Computed values

crystal, space group, functional, states at the Fermi level [per eV per atom]
BaY2In2, P4/mbm, r2SCAN, 0.78
Sc3SiN, Pm-3m, r2SCAN, 0.54
CsK4Pd3F12, Im-3, r2SCAN, 0.56
YRhGa3, Pm-3m, r2SCAN, 0.44
Fe3Cr12S20, P-1, r2SCAN, 0.21
Yb3Ge8, P-1, r2SCAN, 0.64
La2Ni4BiSb3, P-4m2, r2SCAN, 0.46
PbTaSe2, P-6m2, r2SCAN, 0.38
ScAg6Zn5, Cmmm, r2SCAN, 0.31
BiMnIrO6, P42nm, r2SCAN+U, 0.13
Zr2Nb4C3P3, C2/c, r2SCAN, 0.26
Ti5NbPt2, P-4m2, r2SCAN, 0.67